Calculated properties

GGA-PBEsol predicts that monoclinic Ag2Te2Se (space group C2/m, monoclinic) (strained +1.2% in shear between [100] and [010]) has a DOS near EF (about ±0.2 eV) of 0.547 states/eV per atom, a strain energy of 0.010 meV per atom and a shear component of the stress tensor of 0.016 GPa.